Relaxed structures from a DFT study of the gas-phase addition Mo((CH3)3CN)2(N(CH3)2)2 + CH3OH → Mo((CH3)3CNH)((CH3)3CN)(N(CH3)2)2(CH3O)

They can include metastable forms and fragments. Learned potentials proposed many of the starting structures.

A free molecule (13 C, 34 H, 1 Mo, 4 N and 1 O atoms, singlet), relaxed in ωB97X-D3(BJ):
53
pbc="F F F"
Mo 0.451 -0.23 -0.731
C -2.966 -0.448 0.71
H -3.723 -0.529 1.508
H -2.416 0.49 0.844
H -3.481 -0.4 -0.262
C -2.003 -1.637 0.74
C -2.783 -2.923 0.43
H -3.26 -2.858 -0.561
H -2.111 -3.797 0.438
H -3.571 -3.093 1.181
C -1.332 -1.771 2.114
H -0.707 -0.892 2.32
H -0.68 -2.658 2.131
H -2.077 -1.867 2.921
N -0.973 -1.478 -0.296
H -0.881 -2.313 -0.854
C -1.313 3.08 0.601
H -1.064 3.434 -0.408
H -1.483 3.957 1.245
H -2.25 2.51 0.541
C -0.178 2.221 1.186
C -0.547 1.799 2.617
H 0.235 1.168 3.063
H -1.496 1.247 2.642
H -0.657 2.697 3.244
C 1.129 3.034 1.218
H 1.944 2.448 1.662
H 0.986 3.947 1.817
H 1.436 3.332 0.205
N 0.029 1.063 0.333
C 2.579 -0.215 1.442
H 3.345 0.584 1.499
H 3.004 -1.107 1.942
H 1.701 0.096 2.018
N 2.223 -0.526 0.073
C 3.389 -0.996 -0.659
H 3.761 -1.958 -0.257
H 3.152 -1.129 -1.719
H 4.211 -0.261 -0.567
C 0.139 0.189 -3.711
H 0.968 0.46 -4.392
H -0.8 0.574 -4.154
H 0.094 -0.902 -3.64
N 0.347 0.782 -2.396
C 0.322 2.23 -2.502
H 0.613 2.7 -1.559
H -0.68 2.601 -2.792
H 1.035 2.566 -3.278
C 1.275 -3.072 -1.576
H 1.531 -3.169 -0.501
H 0.414 -3.748 -1.771
H 2.127 -3.474 -2.159
O 0.992 -1.76 -1.94

The reactants' complex (13 C, 34 H, 1 Mo, 4 N and 1 O atoms, singlet), relaxed in ωB97X-D3(BJ):
53
pbc="F F F"
Mo -0.48 -0.717 0.383
C -0.751 2.168 -2.075
H -1.056 3.118 -2.544
H -0.545 1.437 -2.872
H 0.181 2.328 -1.515
C -1.853 1.642 -1.146
C -2.141 2.645 -0.02
H -2.911 2.246 0.659
H -1.23 2.832 0.566
H -2.498 3.602 -0.433
C -3.136 1.362 -1.944
H -3.921 0.963 -1.284
H -3.512 2.285 -2.415
H -2.941 0.622 -2.736
N -1.413 0.395 -0.56
C 1.417 1.231 3.26
H 0.434 1.728 3.279
H 1.355 0.319 3.873
H 2.16 1.907 3.713
C 1.81 0.886 1.817
C 1.873 2.151 0.954
H 2.643 2.84 1.337
H 2.119 1.885 -0.085
H 0.904 2.672 0.969
C 3.163 0.158 1.781
H 3.423 -0.099 0.743
H 3.958 0.8 2.194
H 3.117 -0.767 2.377
N 0.814 -0.021 1.289
C -0.284 -2.376 -2.128
H -0.975 -1.598 -2.481
H 0.449 -2.583 -2.931
H -0.865 -3.305 -1.965
N 0.391 -1.933 -0.919
C 1.419 -2.863 -0.477
H 0.993 -3.843 -0.185
H 2.155 -3.046 -1.283
H 1.958 -2.45 0.387
C -3.096 -1.786 1.385
H -3.361 -1.428 0.381
H -3.403 -2.845 1.466
H -3.682 -1.208 2.126
N -1.669 -1.639 1.618
C -1.275 -2.081 2.945
H -0.196 -1.94 3.092
H -1.509 -3.152 3.09
H -1.811 -1.511 3.73
C 2.414 -0.117 -3.232
H 3.172 0.566 -3.645
H 2.697 -1.15 -3.513
H 1.445 0.118 -3.713
O 2.376 0.066 -1.833
H 1.674 -0.513 -1.477
